Computed values

| Compound | System | Theory | N–Zr bond length at the defect [Å] | net μ_spin [μB] |
|---|---|---|---|---|
| hexagonal La2O3 | N_O-Zr_La complex, charge -2, at a 6-fold site of O, Cs symmetry | r²SCAN | 2.088 | 0 |